compound & space group & system & theory & remark & result \\
\hline
(10$\bar{1}$0)-oriented K$_2$HF surface & No. 166 & 6.7 Å film & WC & - & CBM depth below vacuum 1.47 eV \\
gray tin (Sn) & - & substitutional Pd dopant (PdSn), 1 in 32 & r²SCAN+rVV10 & doubtful & ΔE$_{sub}$ 0.84 eV \\
In5Ga3Te8 & I4/mmm & neutral Te vacancy (next to 1 Ga and 5 In), 32-atom cell & HISS & - & average DOS within approximately ±0.4 eV of the Fermi level 0.342 states/eV per atom \\
Ga$_2$In$_2$PAs$_3$ & No. 115 & neutral P-on-In antisite defect (PIn), 32-atom cell & LDA & - & theoretical energy separation between the highest filled and lowest empty states 0.000 eV \\
AlIn$_4$P$_3$SbAs & No. 8 & - & LDA & doubtful: it includes the strain energy of another functional's geometry & formation energy -0.21 eV atom⁻¹ \\
V-Mn-Ga compound VMn$_5$Ga$_4$ & No. 123 & (110) surface, 8.0 Å film & LDA & doubtful & average DOS within approximately ±0.2 eV of the Fermi level 0.850 states/eV per atom; degree of spin polarisation around E$_F$ -25.88 %; largest local spin magnetic moment μ$_{spin}$ 2.978 μB \\
Ca-Mg compound Ca$_5$Mg & No. 123 & - & PBEsol & - & atomic volume 37.4 A^3/atom \\
Pt3Pd & P63/mmc & (0001) surface, 9.3 Å film & v2-sregTM & - & WF 5.62 eV \\
cesium potassium silver fluoride Cs$_3$KAg$_4$F$_{12}$ & No. 89 & - & PBEsol & - & average DOS within approximately ±0.4 eV of the Fermi level 0.257 states/eV per atom; energy of mixing ΔE$_{mix}$ (reference states: CsAgF$_3$ and KAgF$_3$, both in space group I4/mcm) 0.514 meV per atom \\
AlB2-type ScB2 & - & Na substituting for Sc, 1 in 8 & LDA & - & average DOS within approximately ±0.4 eV of the Fermi level 0.259 states/eV per atom \\
lead tin selenide Pb$_7$SnSe$_8$ & No. 2 & neutral missing Se atom (VSe) (site 2 of 4), 32-atom cell, from the pure elements & PBEsol & doubtful & energy of formation 2.02 eV \\
beryllium zinc sulfide BeZnS$_2$ & No. 31 & (110) surface, 9.7 Å film & rev-vdW-DF2+U & - & theoretical band gap E$_g$ 1.79 eV \\
Rh-In compound RhIn$_5$ & No. 140 & - & r²SCAN & - & lattice parameter a 7.076 angstrom; lattice parameter c 10.79 angstrom \\
Y3Pt2AgIn3 & P31m & neutral In interstitial, 27-atom cell, from the pure elements & HSE06 & doubtful: it includes the strain energy of another functional's geometry & energy of formation 2.58 eV \\
titanium tantalum carbide TiTaC & No. 160 & neutral Ti-on-Ta antisite defect (TiTa) (site 1 of 2), 24-atom cell, from the pure elements & r²SCAN & - & energy of formation -0.34 eV \\
magnesium lanthanum copper silicide MgLa$_2$Cu$_4$Si$_3$ & No. 115 & substitutional In impurity at the Mg site (InMg), 1 in 4 & BEEF-vdW & - & average DOS within approximately ±0.4 eV of the Fermi level 0.422 states/eV per atom \\